Simulation summary

According to PET-OMat-S (machine-learned potential), Fe3B (I-42m) (-2.4% biaxial strain in the (100) plane) has a strain energy of 9.336 meV per atom and a mean in-plane stress σ∥ (positive = tensile) of -6.624 GPa. At the SevenNet-l3i5 (machine-learned potential) level, tetragonal Fe₆CoAl (#123) shows a G_VRH of 69.56 GPa, an E_VRH of 188.6 GPa, an elastic modulus C11 of 337.6 GPa, an elastic modulus C12 of 100.1 GPa, an elastic modulus C13 of 209.2 GPa and an elastic modulus C33 of 250.8 GPa. At the PET-OMat-S (machine-learned potential) level, monoclinic ordered PdCoSi₀.₇₅Ge₀.₂₅ (#6) (remark: without LO-TO splitting) shows a top zone-centre optical mode of 371 1/cm. According to vdW-DF2, tetragonal MnFe₂Pt₂Ni₅ (#99) has a density of states within about 0.2 eV of the Fermi energy of 1.176 states/eV per atom, a spin polarization near the Fermi level of -44.50 % and a max. atomic spin moment ms of 3.372 Bohr magnetons. At the DFT-r2SCAN level, ZrTi2MoZn2 (Cmmm) (+1.5% uniaxial strain along [001]) shows a lattice parameter a of 4.478 Å, a cell parameter along the b axis of 13.29 Å, a c-axis lattice parameter of 3.347 Å, a mass per unit volume of 6.894 g/cm3, an average nearest-neighbour interatomic distance of 2.742 Å and a shortest Zr–neighbor distance in the first coordination shell of 2.795 Å. At the r²SCAN+D3(BJ) level, LuInCl2Br4 (C2) shows a mean atomic volume of 31.0 Å3/atom. At the DFT-PBEsol level, CoIrAl2Cu2 (C2/m) shows a mass per unit volume of 9.620 g/cm3, an average nearest-neighbour interatomic distance of 2.451 Å, a lattice parameter a of 9.265 Å, a cell parameter along the b axis of 2.959 Å, a c-axis lattice parameter of 5.673 Å and a conventional unit-cell parameter β of 106.4 °. According to PET-OMat-S (machine-learned potential), orthorhombic TaNb₂N₃ (#71) (at 3 GPa) has a mean atomic volume of 10.9 Å3/atom. At the SCAN+rVV10 level, trigonal Sn₃Ge₃Se₅Te (#156) shows a ΔHf of -0.25 eV atom⁻¹. According to DFT-PBEsol, cubic Na₂LiNiH₆ (#225) has a bulk modulus B0 of 40 GPa. At the DFT-r2SCAN level, tetragonal K₂Na₂PoTe (#129) shows a mean atomic volume of 36.1 Å3/atom. At the PBEsol+D3(BJ) level, orthorhombic Sr₂GeO₄ (#40) shows a calculated direct band gap of 3.260 eV.